Computed values

gaseous Ti2(iPr-amd)2Cl6 in the saturated vapor over solid Ti2(iPr-amd)2Cl6, molecular crystal, space group P21/c, 2 formula units per primitive cell; rev-vdW-DF2 (remark: this method missed its lab check on differences between like compounds; melting and decomposition are ignored; this method overstates metal-organics' vapor pressures, on average over tenfold; this functional's sublimation energies depend on the pseudopotentials); mole fraction in the saturated vapor at a total pressure of 1 Torr: 1.3e-09
gaseous GaC7H10N in the saturated vapor over solid Ga2(C5H4N)2(Me)4 (C5H4N has SMILES [c-]1ccccn1), ordered representation of a disordered molecular crystal, in space group C2/c, primitive cell containing 4 formula units; r2SCAN+rVV10//rev-vdW-DF2 (remark: the same calculation in rev-vdW-DF2 missed its lab check on differences between like compounds; melting and decomposition are ignored); mole fraction in the saturated vapor at a total pressure of 1 Torr: 1.4e-06
gaseous Zn2(C17H32N3)2(Et)2 in the saturated vapor over solid Zn2(C17H32N3)2(Et)2 (C17H32N3 has SMILES CCN(CC)C(=NC1CCCCC1)[N-]C1CCCCC1), molecular crystal, space group P-1; rev-vdW-DF2 (remark: this method missed its lab check on differences between like compounds; melting and decomposition are ignored; this method overstates metal-organics' vapor pressures, on average over tenfold; a very soft mode may overstate the entropy and pressure; this functional's sublimation energies depend on the pseudopotentials); mole fraction in the saturated vapor at a total pressure of 1 Torr: 0.00029
gaseous Al2(hmds)2(Me)2(NH2)2 in the saturated vapor over solid Al2(hmds)2(Me)2(NH2)2, molecular crystal, space group P21/c, Z = 2 in the primitive cell, hypothetical structure based on the Ga analogue; r2SCAN+rVV10//rev-vdW-DF2 (remark: the same calculation in rev-vdW-DF2 missed its lab check on differences between like compounds; melting and decomposition are ignored; a very soft mode may overstate the entropy and pressure); mole fraction in the saturated vapor at a total pressure of 1 Torr: 1
gaseous Ag2(thd)2(PEt3)2 in the saturated vapor over solid Ag2(thd)2(PEt3)2, molecular crystal, space group P-1, 2 formula units per primitive cell; r2SCAN+rVV10//rev-vdW-DF2 (remark: the same calculation in rev-vdW-DF2 missed its lab check on differences between like compounds; melting and decomposition are ignored; a very soft mode may overstate the entropy and pressure); mole fraction in the saturated vapor at a total pressure of 1 Torr: 0.00034